Simulation summary

compound; symmetry; method; result
CsNpV2O8; C2/m; r2SCAN+U; "abs(m_spin) on Np (SOC) 1.63 Bohr magnetons; net spin moment with SOC 1.88 μB per formula unit"
La2 O2 Sb2 Ti1 Zn1; P-4m2, tetragonal; r²SCAN; abs(m_spin) on Ti (SOC) 0.99 Bohr magnetons
F8 Na1 Np2; C2/m, monoclinic; r2SCAN+U; "abs(m_spin) on Np (SOC) 2.89 Bohr magnetons; net spin moment with SOC 6.75 μB per formula unit"
Fr2KCmF6; I4/m, tetragonal; r²SCAN; "absolute local spin moment on curium including SOC 6.18 Bohr magnetons; net spin moment with SOC 6.83 μB per formula unit"
Mn6 V5 W1; Cmmm, orthorhombic; r²SCAN; "abs(m_spin) on V (SOC) 2.02 Bohr magnetons; abs(m_spin) on W (SOC) 0.96 Bohr magnetons; abs(m_spin) on Mn (SOC) 2.65 Bohr magnetons; net spin moment with SOC 2.06 μB per formula unit"
Ag1 Br6 Np1; C2/m, monoclinic; r2SCAN+rVV10; "abs(m_spin) on Ag (SOC) 0.25 Bohr magnetons; abs(m_spin) on Np (SOC) 2.68 Bohr magnetons; net spin moment with SOC 1.90 μB per formula unit"
Ni1 Pt1; Pmmm, orthorhombic; r²SCAN; abs(m_spin) on Ni (SOC) 0.90 Bohr magnetons
Co1 Sb2 Ti5; I4/mcm, tetragonal; r²SCAN; "abs(m_spin) on Co (SOC) 0.88 Bohr magnetons; net spin moment with SOC 2.74 μB per formula unit"
Ca1 Ni1 O6 Sr1 W1; Pc, monoclinic; r2SCAN+U; abs(m_spin) on Ni (SOC) 1.71 Bohr magnetons
NaCuMnTe3; P21/m; r2SCAN+rVV10; "abs(m_spin) on Mn (SOC) 3.85 Bohr magnetons; net spin moment with SOC 3.37 μB per formula unit"
Ir1 Mn3; Pmmn, orthorhombic; r²SCAN; "abs(m_spin) on Mn (SOC) 3.73 Bohr magnetons; abs(m_spin) on Ir (SOC) 0.19 Bohr magnetons; net spin moment with SOC 3.89 μB per formula unit"
CsIrCl6; R-3m; r2SCAN+rVV10; "abs(m_spin) on Ir (SOC) 0.76 Bohr magnetons; net spin moment with SOC 1.68 μB per formula unit"
Mn1 Pt1 Rh2; I-4m2, tetragonal; r²SCAN; abs(m_spin) on Mn (SOC) 3.88 Bohr magnetons
Cs2LiAmCl6; Fm-3m; r2SCAN+rVV10; "abs(m_spin) on Am (SOC) 5.52 Bohr magnetons; net spin moment with SOC 5.83 μB per formula unit"
Na1 Ni1 Pa1 Te3; P2_1/m, monoclinic; r2SCAN+rVV10; "abs(m_spin) on Ni (SOC) 0.10 Bohr magnetons; abs(m_spin) on Pa (SOC) 0.18 Bohr magnetons; net spin moment with SOC 0.12 μB per formula unit"
Cu1 O8 P2 Pb2; C2/m, monoclinic; r²SCAN; abs(m_spin) on Cu (SOC) 0.69 Bohr magnetons
Ba2 Cu1 F14 Sn2; C2/c, monoclinic; r2SCAN+U; "abs(m_spin) on Cu (SOC) 0.77 Bohr magnetons; net spin moment with SOC 1.00 μB per formula unit"
TlPb2NpCl8; Pmmm; r2SCAN+rVV10; "abs(m_spin) on Np (SOC) 3.61 Bohr magnetons; net spin moment with SOC 3.88 μB per formula unit"
La2 Mn1 Sb4; P-4m2, tetragonal; r2SCAN+rVV10; "abs(m_spin) on Mn (SOC) 4.06 Bohr magnetons; net spin moment with SOC 4.51 μB per formula unit"
Na3 Sn2 Te6 U1; C2/m, monoclinic; r2SCAN+rVV10; abs(m_spin) on U (SOC) 1.59 Bohr magnetons
Na2PbRu3O8; R3m; r²SCAN; abs(m_spin) on Ru (SOC) 1.13 Bohr magnetons
Cd1 O10 Pa4; I4/m, tetragonal; r²SCAN; "abs(m_spin) on Pa (SOC) 0.26 Bohr magnetons; net spin moment with SOC 1.33 μB per formula unit"
Au1 F6 Pt1; P-1, triclinic; r²SCAN; "abs(m_spin) on Au (SOC) 0.53 Bohr magnetons; net spin moment with SOC 0.94 μB per formula unit"
CsTl2CeF6; P21/c; r2SCAN+U; "abs(m_spin) on Ce (SOC) 0.92 Bohr magnetons; net spin moment with SOC 0.99 μB per formula unit"